DFT results

Formula  Symmetry  System  Method  Remark  Surface energy per unit area [J/m2]
Mn<sub>7</sub>Fe<sub>5</sub>Ge<sub>6</sub>  #38  (211) facet  r²SCAN  -  1.44
LiCa2IBr2ClF  P21/m  (101) surface  r²SCAN+rVV10  perhaps lowered by a distortion  0.22
MgHfO<sub>3</sub>  #161  (10-14) facet  r²SCAN  may be polar  1.92
Nb<sub>6</sub>PdAu  #200  (312) facet  r²SCAN  -  2.42
Rh<sub>5</sub>Si<sub>4</sub>  #11  (20-1) facet  r²SCAN  -  1.95
Y<sub>2</sub>MgTe<sub>4</sub>  #62  (210) facet  r²SCAN+rVV10  -  0.62
SrPbMo<sub>2</sub>O<sub>8</sub>  #82  (112) facet  r²SCAN+rVV10  -  0.63
ZnAl<sub>4</sub>P<sub>2</sub>Se<sub>4</sub>  #21  (010) facet  r²SCAN  -  0.51
LiNi<sub>5</sub>Sn<sub>3</sub>  #193  (10-10) facet, no spin  r²SCAN  -  0.98
Pt<sub>5</sub>Ga<sub>3</sub>  #51  (211) facet  r²SCAN  -  1.30
Mo<sub>3</sub>Ru  #223  (210) facet  r²SCAN  -  2.99
AcSi  #63  (021) facet  r²SCAN+rVV10  -  0.86
Mg<sub>3</sub>Ta<sub>4</sub>O<sub>12</sub>F<sub>2</sub>  #15  (71-1) facet  r²SCAN  -  1.13
tetragonal scheelite BiVO<sub>4</sub>  -  (101) facet  r²SCAN+rVV10  -  0.64
Sr<sub>2</sub>Si<sub>3</sub>O<sub>8</sub>  #14  (100) facet  r²SCAN  -  0.92
B<sub>5</sub>AsP<sub>4</sub>  #119  (101) facet  r²SCAN+rVV10  may be polar  2.37